DFT results

- (11-20)-oriented WS$_{2}$ surface (R3m, no. 160): r2SCAN+rVV10 E$_{surf}$ 2.3 J/m²
- (112)-oriented Cd$_{3}$AuPd$_{4}$ surface (Pmmm, no. 47): r2SCAN meta-GGA E$_{surf}$ 1.1 J/m²
- (102)-oriented GaCuTeS surface (I2$_{1}$2$_{1}$2$_{1}$, no. 24): r2SCAN meta-GGA non-dissociative CH$_{4}$ adsorption energy with the r2SCAN functional -0.09 eV
- Mo$_{2}$ThGe$_{2}$C (P4/mmm, no. 123): r2SCAN+rVV10 mass density 9.76 g/cm3, formation energy with respect to competing phases -39 meV atom⁻¹, cohesive energy of the solid 6.17 eV per atom, DOS at the Fermi level 0.43 per eV per atom
- Rb2SnAs2Se6 (P-3): G₀W₀@r2SCAN quasi-particle gap from single-shot GW 1.40 eV
- ZnTa$_{4}$B (P4/mcc, no. 124): r2SCAN meta-GGA mean linear thermal expansion coefficient at 300 K within the full quasi-harmonic approximation (r2SCAN) 6.5 10⁻⁶/K, absolute ratio of negative- to positive-Grüneisen mode contributions to thermal expansion at 300 K, calculated with r²SCAN 0.00 %
- WSrBa$_{2}$O$_{6}$ (C2/m, no. 12): HSE06 hybrid DFT net spin moment 0.0 Bohr magnetons per atom
- monoclinic Lu$_{2}$O$_{3}$, $\mathrm{Na_{i}}$: a hydrogen-like model (on r2SCAN's band mass) (remark: a hydrogen-like estimate) depth of the donor charge transition level from the CBM 0.03 eV, distance of the deepest charge transition level from the closer band edge 0.03 eV
- ZnSr$_{2}$S$_{3}$ (Pnma, no. 62), $\mathrm{P_{S}}$: r2SCAN, against HSE06's band edges depth of the donor charge transition level from the CBM 2.59 eV, distance of the deepest charge transition level from the closer band edge 1.39 eV, dopant acceptor level above the VBM 1.39 eV
- Hf4Co2In5 (Pbam): r2SCAN meta-GGA net spin moment 0.0 Bohr magnetons per atom
- Sn$_{2}$Ag$_{3}$Ge$_{3}$P$_{6}$ (I-43m, no. 217), $\mathrm{Cu_{i}}$: the study of a defect (r2SCAN, against HSE06's band edges) energy of formation of the defect with the Fermi energy at the gap centre, in the growth limit that favours it 1.39 eV, formation energy of the interstitial with the Fermi level at midgap, referenced to the pure element 1.06 eV
- SnCu$_{4}$ (I4/m, no. 87): r2SCAN meta-GGA volume 13 Å³ per atom